First-principles data

* first intermediate in the aqueous cleavage of the Si-Si bond of SiH2-Si on an edge of a ten-atom cage cut from silicon and capped with H, as on a (100) face (a cluster model of silicon) by HF, 3 further explicit waters, etchant at 1 mol/L, associative path; at this point: adduct: B3LYP-D4/C-PCM d(Si–Si) for the bond to the leaving group 2.478 Å, length of the new Si-F bond 1.878 Å, angle between the newly formed bond and the leaving-group bond 173 °
* intermediate in the aqueous oxidation of the Si-Si bond of Si(OH)3-SiF3 (a cluster model of silicon) by peracetic acid, 3 further explicit waters, etchant at 1 mol/L, multistep oxidation; at this point: with the bond whole: B3LYP-D4/C-PCM d(Si–Si) for the bond to the leaving group 2.367 Å
* first transition state in the aqueous cleavage of the Si-Si bond of SiH2-SiH2 in the ring SiH2(SiH2)5 (a cluster model of amorphous silicon) by HF2⁻, 3 further explicit waters, etchant at 1 mol/L, associative path; at this point: Si-F forms and 2 H transfers: B3LYP-D4/C-PCM d(Si–Si) for the bond to the leaving group 2.419 Å, magnitude of the unstable-mode frequency 161 cm^-1, r(Si–F, forming) 2.144 Å, ∠(incoming group···central atom–leaving group) 177 °
* intermediate 2 of the HF2⁻-induced Si-Si bond cleavage of Si(OH)3-SiH2F, a cluster model of silicon, in water, 3 further explicit waters, etchant at 1 mol/L, associative path; at this point: with the bond broken and a new group on the center: B3LYP-D4/C-PCM d(Si–Si) for the bond to the leaving group 4.132 Å, length of the new Si-F bond 1.614 Å, angle between the newly formed bond and the leaving-group bond 149 °
* the second intermediate in the aqueous cleavage of the Si-Si bond of SiF3-SiH(SiH3)2 (a cluster model of silicon) by HF, 3 further explicit waters, etchant at 1 mol/L, associative path; at this point: with the bond broken and a new group on the center: B3LYP-D4/C-PCM d(Si–Si) for the bond to the leaving group 3.769 Å
* first intermediate in the aqueous cleavage of the Si-Si bond of SiF2-Si on an edge of a ten-atom cage cut from silicon and capped with H, as on a (100) face (a cluster model of silicon) by HF with H3O⁺, 3 further explicit waters, etchant at 1 mol/L, its parts already together, associative path; at this point: adduct: B3LYP-D4/C-PCM d(Si–Si) for the bond to the leaving group 2.358 Å
* third intermediate in the aqueous cleavage of the Si-Si bond of SiF3-SiH2OH (a cluster model of silicon) by HF2⁻, 3 further explicit waters, etchant at 1 mol/L, associative path; at this point: with the bond broken and a new group on the center: B3LYP-D4/C-PCM d(Si–Si) for the bond to the leaving group 4.714 Å
* the first transition state in the aqueous cleavage of the Si-Si bond of SiF2-Si on an edge of a ten-atom cage cut from silicon and capped with H, as on a (100) face (a cluster model of silicon) by water (helped by H3PO4), 3 further explicit waters, etchant at 1 mol/L, associative path; at this point: Si-O forms and 2 H transfers: B3LYP-D4/C-PCM d(Si–Si) for the bond to the leaving group 2.352 Å, magnitude of the unstable-mode frequency 577 cm^-1, r(Si–O, forming) 1.929 Å, ∠(incoming group···central atom–leaving group) 96 °
* second transition state in the aqueous oxidation of the Si-Si bond of SiH(OSiH3)(SiH3)-SiH3 (a cluster model of silicon's native oxide) by H2O2 with NH3, 3 further explicit waters, etchant at 1 mol/L, its parts already together, multistep oxidation; at this point: Si-O forms, Si-Si breaks, O-O breaks and H transfer: B3LYP-D4/C-PCM d(Si–Si) for the bond to the leaving group 2.488 Å, magnitude of the unstable-mode frequency 400 cm^-1
* second intermediate in the aqueous oxidation of the Si-Si bond of SiF3-SiH2OH (a cluster model of silicon) by H2O2, 3 further explicit waters, etchant at 1 mol/L, multistep oxidation; at this point: adduct: B3LYP-D4/C-PCM d(Si–Si) for the bond to the leaving group 2.343 Å, length of the new Si-O bond 1.839 Å, angle between the newly formed bond and the leaving-group bond 96 °
* first intermediate in the aqueous cleavage of the Si-Si bond of SiF-Si at a corner of a ten-atom cage cut from silicon and capped with H, as on a (111) face (a cluster model of silicon) by HF2⁻ with NH4⁺, 3 further explicit waters, etchant at 1 mol/L, its parts already together, associative path; at this point: adduct: B3LYP-D4/C-PCM d(Si–Si) for the bond to the leaving group 2.461 Å
* the gas-phase reaction Mo(cyclo[CH2CHCHCHCHCHCH])(CO)2 + Si(OH)3(Si(OH)3) → Mo(cyclo[CH2CHCHCHCHCHCH])(Si(OH)3)2(CO)2, second reactant: a molecular model of an oxygen vacancy, which is an Si-Si bond; surface modeled: silica: ωB97X-D3(BJ) length of the broken Si–Si bond at the product geometry 2.95 Å, product-state Si–Si bond order from Mayer analysis (bond broken in the reaction) 0.16, equilibrium Mo-Si distance of the shorter new bond in the product 2.51 Å, MBO(Mo-Si), shorter new bond, product 0.75, Mo-Si distance of the longer new bond in the product 2.52 Å, product Mo-Si Mayer bond order, longer of the new bonds 0.74
* second transition state in the aqueous cleavage of the Si-Si bond of Si(OH)3-Si(SiH3)2GeH3 (a cluster model of SiGe) by HF2⁻, 3 further explicit waters, etchant at 1 mol/L, associative path; at this point: Si-Si breaks: B3LYP-D4/C-PCM d(Si–Si) for the bond to the leaving group 2.774 Å, magnitude of the unstable-mode frequency 93 cm^-1
* fourth transition state in the aqueous cleavage of the Si-Si bond of SiH2-SiH2 in the ring SiH2(SiH2)5 (a cluster model of amorphous silicon) by F⁻, 3 further explicit waters, etchant at 1 mol/L, associative path; at this point: H transfer: B3LYP-D4/C-PCM d(Si–Si) for the bond to the leaving group 4.250 Å, magnitude of the unstable-mode frequency 1076 cm^-1
* third transition state in the aqueous oxidation of the Si-Si bond of Si(OH)3-SiH(SiH3)2 (a cluster model of silicon) by peracetic acid, 3 further explicit waters, etchant at 1 mol/L, multistep oxidation; at this point: Si-O forms, Si-Si breaks, O-O breaks and H transfer: B3LYP-D4/C-PCM d(Si–Si) for the bond to the leaving group 2.433 Å, magnitude of the unstable-mode frequency 425 cm^-1